{"formula": "the reaction Ta(CH3)Br4* + H* → TaBr4* + CH4* on Al-terminated Al3Ta(110)", "xc": "harmonic transition-state theory on r2SCAN+rVV10//rev-vdW-DF2", "remark": "the same calculation in rev-vdW-DF2 missed its lab check on barriers; a lower minimum lies just before the saddle", "log10 of the forward rate constant in s⁻¹ (200 °C, per site at unit coverages)": 5.9, "log10 of the forward rate constant in s⁻¹ (300 °C, per site at unit coverages)": 7.1, "log10 of the forward rate constant in s⁻¹ (400 °C, per site at unit coverages)": 7.9}
{"formula": "reaction Mo((CH3)3CN)2* + O* → Mo(CH3C(CH2)(CH3)N)((CH3)3CN)* + OH* on Mo(321)", "xc": "harmonic transition-state theory on r2SCAN+rVV10//rev-vdW-DF2", "remark": "the same calculation in rev-vdW-DF2 missed its lab check on barriers", "log10 of the forward rate constant in s⁻¹ (200 °C, per site at unit coverages)": 1.5, "log10 of the forward rate constant in s⁻¹ (300 °C, per site at unit coverages)": 3.4, "log10 of the forward rate constant in s⁻¹ (400 °C, per site at unit coverages)": 4.8, "log10 of the backward rate constant in s⁻¹ (300 °C, per site at unit coverages)": 0.7}
{"formula": "dissociation of adsorbed SiClF3 into SiF3* and Cl* on Si-terminated Mo3Si(110)", "xc": "harmonic transition-state theory on rev-vdW-DF2", "remark": "this method missed its lab check on barriers", "log10 of the forward rate constant in s⁻¹ (200 °C)": 8.4, "log10 of the forward rate constant in s⁻¹ (300 °C)": 9.0, "log10 of the forward rate constant in s⁻¹ (400 °C)": 9.4, "log10 of the backward rate constant in s⁻¹ (300 °C, per site at unit coverages)": 2.6, "log10 of the reaction probability per collision from the gas (300 °C)": -4.6}
{"formula": "reaction Al(EtCp)* → Al* + (EtCp)* on Al/Ir-terminated IrAl(110)", "xc": "harmonic transition-state theory on rev-vdW-DF2", "remark": "this method missed its lab check on barriers; the saddle has no imaginary mode on a rigid slab", "log10 of the forward rate constant in s⁻¹ (200 °C)": 0.2, "log10 of the forward rate constant in s⁻¹ (300 °C)": 2.3, "log10 of the forward rate constant in s⁻¹ (400 °C)": 3.8, "log10 of the backward rate constant in s⁻¹ (300 °C, per site at unit coverages)": 6.8, "log10 of the reaction probability per collision from the gas (300 °C)": 0.0}
{"formula": "reaction Ta(CH3NCH2)(N(CH3)2)* → Ta(N(CH3)2)* + CH3NCH2* on N-terminated ε-TaN(10-11)", "xc": "harmonic transition-state theory on r2SCAN+rVV10//rev-vdW-DF2", "remark": "the same calculation in rev-vdW-DF2 missed its lab check on barriers", "log10 of the forward rate constant in s⁻¹ (200 °C)": 3.3, "log10 of the forward rate constant in s⁻¹ (300 °C)": 5.0, "log10 of the forward rate constant in s⁻¹ (400 °C)": 6.2, "log10 of the backward rate constant in s⁻¹ (300 °C, per site at unit coverages)": 3.3}
{"formula": "elementary step CCHCHC* + * → CHCHC* + C* on Rh(111)", "xc": "harmonic transition-state theory on RPBE//rev-vdW-DF2", "log10 of the forward rate constant in s⁻¹ (200 °C)": -3.3, "log10 of the forward rate constant in s⁻¹ (300 °C)": -0.4, "log10 of the forward rate constant in s⁻¹ (400 °C)": 1.6, "log10 of the backward rate constant in s⁻¹ (300 °C, per site at unit coverages)": 4.2}
{"formula": "breakup of surface-bound CH3NH into surface-bound CH2NH and H fragments on (021)-oriented, Si-terminated C49 TiSi2 (crystal axes chosen so that a < c < b)", "xc": "harmonic transition-state theory on rev-vdW-DF2", "remark": "this method missed its lab check on barriers", "log10 of the forward rate constant in s⁻¹ (200 °C)": -1.3, "log10 of the forward rate constant in s⁻¹ (300 °C)": 1.2, "log10 of the forward rate constant in s⁻¹ (400 °C)": 2.9}
{"formula": "the reaction CF3* → CF2* + F* on Co(0001)", "xc": "harmonic transition-state theory on rev-vdW-DF2", "remark": "this method missed its lab check on barriers", "log10 of the forward rate constant in s⁻¹ (200 °C)": 10.9, "log10 of the forward rate constant in s⁻¹ (300 °C)": 11.2, "log10 of the forward rate constant in s⁻¹ (400 °C)": 11.5, "log10 of the backward rate constant in s⁻¹ (300 °C, per site at unit coverages)": 5.3}
{"formula": "WO2(C2H5)Cl(a) → WO2(C2H4)Cl(a) + H(a) on the W(110) facet", "xc": "harmonic transition-state theory on r2SCAN+rVV10//rev-vdW-DF2", "remark": "the same calculation in rev-vdW-DF2 missed its lab check on barriers", "log10 of the forward rate constant in s⁻¹ (200 °C)": 5.0, "log10 of the forward rate constant in s⁻¹ (300 °C)": 6.3, "log10 of the forward rate constant in s⁻¹ (400 °C)": 7.2, "log10 of the backward rate constant in s⁻¹ (300 °C, per site at unit coverages)": -4.0}
{"formula": "reaction Al(dmap)Cl* → AlCl* + dmap* on Al-terminated θ-CuAl2(001)", "case": "dmap: 1-dimethylamino-2-propoxide", "xc": "harmonic transition-state theory on optB88-vdW//rev-vdW-DF2", "remark": "the same calculation in rev-vdW-DF2 missed its lab check on barriers; DFT didn't follow the whole path", "log10 of the forward rate constant in s⁻¹ (200 °C)": 0.6, "log10 of the forward rate constant in s⁻¹ (300 °C)": 2.7, "log10 of the forward rate constant in s⁻¹ (400 °C)": 4.2, "log10 of the backward rate constant in s⁻¹ (300 °C, per site at unit coverages)": 6.8}
{"formula": "surface reaction CH3C(CH2)O(ads) + O(ads) → CH2C(CH2)O(ads) + OH(ads) on Ru(10-15)", "xc": "harmonic transition-state theory on rev-vdW-DF2", "remark": "this method missed its lab check on barriers; the barrier may be too low, as DFT didn't follow the whole path", "log10 of the forward rate constant in s⁻¹ (200 °C, per site at unit coverages)": -0.9, "log10 of the forward rate constant in s⁻¹ (300 °C, per site at unit coverages)": 1.4, "log10 of the forward rate constant in s⁻¹ (400 °C, per site at unit coverages)": 3.0, "log10 of the backward rate constant in s⁻¹ (300 °C, per site at unit coverages)": 2.5}
{"formula": "reaction Ti(N(CH3)2)3(NH2)(Cp)* → Ti(N(CH3)2)3(Cp)* + NH2* on N/Ti-terminated TiN(100)", "xc": "harmonic transition-state theory on optB88-vdW//rev-vdW-DF2", "remark": "the same calculation in rev-vdW-DF2 missed its lab check on barriers", "log10 of the forward rate constant in s⁻¹ (200 °C)": 10.7, "log10 of the forward rate constant in s⁻¹ (300 °C)": 12.0, "log10 of the forward rate constant in s⁻¹ (400 °C)": 12.9, "log10 of the backward rate constant in s⁻¹ (300 °C, per site at unit coverages)": 10.7}
{"formula": "SiH3SiH* decomposition to SiH3* + SiH* on an Si-terminated IrSi(011) slab with axes labelled so that b < a < c", "xc": "harmonic transition-state theory on optB88-vdW//rev-vdW-DF2", "remark": "the same calculation in rev-vdW-DF2 missed its lab check on barriers", "log10 of the forward rate constant in s⁻¹ (200 °C)": 4.7, "log10 of the forward rate constant in s⁻¹ (300 °C)": 6.1, "log10 of the forward rate constant in s⁻¹ (400 °C)": 7.0, "log10 of the backward rate constant in s⁻¹ (300 °C, per site at unit coverages)": 0.7}
{"formula": "surface reaction CH2OH_ads → CHOH_ads + H_ads on NiAl(110), Al/Ni termination", "xc": "harmonic transition-state theory on RPBE//rev-vdW-DF2", "log10 of the forward rate constant in s⁻¹ (200 °C)": 4.2, "log10 of the forward rate constant in s⁻¹ (300 °C)": 5.7, "log10 of the forward rate constant in s⁻¹ (400 °C)": 6.7, "log10 of the backward rate constant in s⁻¹ (300 °C, per site at unit coverages)": 9.1}
{"formula": "CH3(a) → CH2(a) + H(a) on the Ni(111) facet", "xc": "harmonic transition-state theory on RPBE//rev-vdW-DF2", "log10 of the forward rate constant in s⁻¹ (200 °C)": 6.7, "log10 of the forward rate constant in s⁻¹ (300 °C)": 7.9, "log10 of the forward rate constant in s⁻¹ (400 °C)": 8.7, "log10 of the backward rate constant in s⁻¹ (300 °C, per site at unit coverages)": 8.2}
{"formula": "dissociation of adsorbed SiCl3F into SiCl3* and F* on Si-terminated Mo5Si3(110)", "xc": "harmonic transition-state theory on RPBE//rev-vdW-DF2", "remark": "the reactant is unbound in this method, so this means little", "log10 of the forward rate constant in s⁻¹ (200 °C)": 0.6, "log10 of the forward rate constant in s⁻¹ (300 °C)": 2.6, "log10 of the forward rate constant in s⁻¹ (400 °C)": 4.0}
{"formula": "the reaction SiCl2F* → SiCl2* + F* on Si-terminated PtSi(011) (axes b < a < c)", "xc": "harmonic transition-state theory on optB88-vdW//rev-vdW-DF2", "remark": "the same calculation in rev-vdW-DF2 missed its lab check on barriers", "log10 of the forward rate constant in s⁻¹ (200 °C)": 5.8, "log10 of the forward rate constant in s⁻¹ (300 °C)": 7.0, "log10 of the forward rate constant in s⁻¹ (400 °C)": 7.8, "log10 of the backward rate constant in s⁻¹ (300 °C, per site at unit coverages)": 5.1}
{"formula": "the reaction CH2C* → CHC* + H* on Ir(111) precovered with 3.9 I per nm²", "case": "1.03 nm² cell", "xc": "harmonic transition-state theory on RPBE//rev-vdW-DF2", "log10 of the forward rate constant in s⁻¹ (200 °C)": -2.2, "log10 of the forward rate constant in s⁻¹ (300 °C)": 0.6, "log10 of the forward rate constant in s⁻¹ (400 °C)": 2.5, "log10 of the backward rate constant in s⁻¹ (300 °C, per site at unit coverages)": 7.6}
{"formula": "decomposition of adsorbed CCCCC to adsorbed CCCC and adsorbed atomic carbon on Ni/Si-terminated NiSi(111)", "xc": "harmonic transition-state theory on r2SCAN+rVV10//rev-vdW-DF2", "remark": "the same calculation in rev-vdW-DF2 missed its lab check on barriers; the surface itself rearranges", "log10 of the forward rate constant in s⁻¹ (200 °C)": -5.9, "log10 of the forward rate constant in s⁻¹ (300 °C)": -2.5, "log10 of the forward rate constant in s⁻¹ (400 °C)": -0.1, "log10 of the backward rate constant in s⁻¹ (300 °C, per site at unit coverages)": -6.1}
{"formula": "the reaction Si3H8* + F* → SiH3SiH2SiH2* + HF* on Si-terminated TaSi2(10-12)", "xc": "harmonic transition-state theory on RPBE//rev-vdW-DF2", "remark": "a lower path, on which other bonds change too, may exist; only an estimate, as no saddle converged", "log10 of the forward rate constant in s⁻¹ (200 °C, per site at unit coverages)": -7.4, "log10 of the forward rate constant in s⁻¹ (300 °C, per site at unit coverages)": -3.7, "log10 of the forward rate constant in s⁻¹ (400 °C, per site at unit coverages)": -1.1, "log10 of the backward rate constant in s⁻¹ (300 °C, per site at unit coverages)": 0.1}
{"formula": "reaction MoCl* + H* → Mo* + HCl* on Si-terminated hexagonal MoSi2(10-11)", "xc": "harmonic transition-state theory on rev-vdW-DF2", "remark": "this method missed its lab check on barriers; the saddle is mainly another motion than the bond's breaking", "log10 of the forward rate constant in s⁻¹ (200 °C, per site at unit coverages)": -11.0, "log10 of the forward rate constant in s⁻¹ (300 °C, per site at unit coverages)": -6.6, "log10 of the forward rate constant in s⁻¹ (400 °C, per site at unit coverages)": -3.4, "log10 of the backward rate constant in s⁻¹ (300 °C, per site at unit coverages)": 11.6}
{"formula": "elementary step SiFI* + * → SiF* + I* on tetragonal WSi2(112) with Si termination", "xc": "harmonic transition-state theory on optB88-vdW//rev-vdW-DF2", "remark": "the same calculation in rev-vdW-DF2 missed its lab check on barriers; the saddle is mainly another motion than the bond's breaking", "log10 of the forward rate constant in s⁻¹ (200 °C)": 11.5, "log10 of the forward rate constant in s⁻¹ (300 °C)": 11.6, "log10 of the forward rate constant in s⁻¹ (400 °C)": 11.7}
{"formula": "reaction N2* → 2 N* on Si-terminated TiSi(210) (axes b < c < a)", "xc": "harmonic transition-state theory on optB88-vdW//rev-vdW-DF2", "remark": "the same calculation in rev-vdW-DF2 missed its lab check on barriers", "log10 of the forward rate constant in s⁻¹ (200 °C)": 2.6, "log10 of the forward rate constant in s⁻¹ (300 °C)": 4.1, "log10 of the forward rate constant in s⁻¹ (400 °C)": 5.2, "log10 of the backward rate constant in s⁻¹ (300 °C, per site at unit coverages)": -9.9, "log10 of the reaction probability per collision from the gas (300 °C)": -5.1}
{"formula": "HCO* dissociation into CO* + H* on ScSi(010) (Sc/Si termination, c < a < b setting)", "xc": "harmonic transition-state theory on RPBE//rev-vdW-DF2", "remark": "the program warned about an electronic state", "log10 of the forward rate constant in s⁻¹ (200 °C)": 9.1, "log10 of the forward rate constant in s⁻¹ (300 °C)": 9.9, "log10 of the forward rate constant in s⁻¹ (400 °C)": 10.4, "log10 of the backward rate constant in s⁻¹ (300 °C, per site at unit coverages)": 7.5}
{"formula": "CH3CH(CH)NC(CH3)NCH(CH3)CH3* fragmentation step giving CH3CH(CH3)NC(CH3)N* + CH3CHCH* on a CoAl(110) slab with an Al/Co mixed termination", "xc": "harmonic transition-state theory on r2SCAN+rVV10//rev-vdW-DF2", "remark": "the same calculation in rev-vdW-DF2 missed its lab check on barriers; the program warned about an electronic state; the slab's lower magnetic state isn't used", "log10 of the forward rate constant in s⁻¹ (200 °C)": 4.9, "log10 of the forward rate constant in s⁻¹ (300 °C)": 6.4, "log10 of the forward rate constant in s⁻¹ (400 °C)": 7.5, "log10 of the backward rate constant in s⁻¹ (300 °C, per site at unit coverages)": -0.3}
{"formula": "reaction Hf(CH3NCH2)(N(CH3)2)* → Hf(N(CH3)2)* + CH3NCH2* on Si-terminated HfSi(210) (axes b < c < a)", "xc": "harmonic transition-state theory on optB88-vdW//rev-vdW-DF2", "remark": "the same calculation in rev-vdW-DF2 missed its lab check on barriers", "log10 of the forward rate constant in s⁻¹ (200 °C)": -3.8, "log10 of the forward rate constant in s⁻¹ (300 °C)": -0.6, "log10 of the forward rate constant in s⁻¹ (400 °C)": 1.6, "log10 of the backward rate constant in s⁻¹ (300 °C, per site at unit coverages)": 11.5}
{"formula": "reaction Ru(dmbd)(CO)* → Ru(CO)* + dmbd* on Ru/Si-terminated CsCl-type RuSi(110)", "case": "dmbd: 2,3-dimethylbutadiene", "xc": "harmonic transition-state theory on rev-vdW-DF2", "remark": "this method missed its lab check on barriers", "log10 of the forward rate constant in s⁻¹ (200 °C)": -5.8, "log10 of the forward rate constant in s⁻¹ (300 °C)": -2.2, "log10 of the forward rate constant in s⁻¹ (400 °C)": 0.3, "log10 of the backward rate constant in s⁻¹ (300 °C, per site at unit coverages)": 7.0}
{"formula": "the reaction CHC(CH)N* → CHCCH* + N* on Si-terminated CoSi2(111) precovered with 16.1 Si per nm²", "case": "1.12 nm² cell", "xc": "harmonic transition-state theory on RPBE//rev-vdW-DF2", "log10 of the forward rate constant in s⁻¹ (200 °C)": 3.2, "log10 of the forward rate constant in s⁻¹ (300 °C)": 5.0, "log10 of the forward rate constant in s⁻¹ (400 °C)": 6.3}
{"formula": "CF2C(O)O(a) → CFC(O)O(a) + F(a) on the Cu(111) facet", "xc": "harmonic transition-state theory on rev-vdW-DF2", "remark": "this method missed its lab check on barriers", "log10 of the forward rate constant in s⁻¹ (200 °C)": 6.2, "log10 of the forward rate constant in s⁻¹ (300 °C)": 7.5, "log10 of the forward rate constant in s⁻¹ (400 °C)": 8.4, "log10 of the backward rate constant in s⁻¹ (300 °C, per site at unit coverages)": 7.6}
{"formula": "reaction AlH2(Cp)* → AlH(Cp)* + H* on Al/Rh-terminated RhAl(110)", "xc": "harmonic transition-state theory on rev-vdW-DF2", "remark": "this method missed its lab check on barriers", "log10 of the forward rate constant in s⁻¹ (200 °C)": 12.8, "log10 of the forward rate constant in s⁻¹ (300 °C)": 12.8, "log10 of the forward rate constant in s⁻¹ (400 °C)": 12.9, "log10 of the backward rate constant in s⁻¹ (300 °C, per site at unit coverages)": 12.5, "log10 of the reaction probability per collision from the gas (300 °C)": 0.0}
{"formula": "reaction Ti(CH3CH(CH3)O)3(CH3C(CH3)O)* → Ti(CH3CH(CH3)O)3* + CH3C(CH3)O* on Al-terminated γ-TiAl(110)", "xc": "harmonic transition-state theory on r2SCAN+rVV10//rev-vdW-DF2", "remark": "the same calculation in rev-vdW-DF2 missed its lab check on barriers; the barrier may be too low, as DFT didn't follow the whole path; the slab's lower magnetic state isn't used", "log10 of the forward rate constant in s⁻¹ (200 °C)": 0.9, "log10 of the forward rate constant in s⁻¹ (300 °C)": 3.2, "log10 of the forward rate constant in s⁻¹ (400 °C)": 4.7, "log10 of the backward rate constant in s⁻¹ (300 °C, per site at unit coverages)": 2.2}